{"compound": "rhombohedral TaIrNiAl", "space_group": "No. 160", "method": "N12", "heat of formation [eV per atom]": -0.61}
{"compound": "orthorhombic HfMo2O", "space_group": "No. 65", "method": "SOGGA", "remark": "doubtful: it includes the strain energy of another functional's geometry", "heat of formation [eV per atom]": -0.65}
{"compound": "Ta5WN6", "space_group": "P-6", "method": "DFT-r2SCAN", "heat of formation [eV per atom]": -1.13}
{"compound": "cubic VCr7", "space_group": "No. 200", "method": "r2SCAN+rVV10", "heat of formation [eV per atom]": 0.31}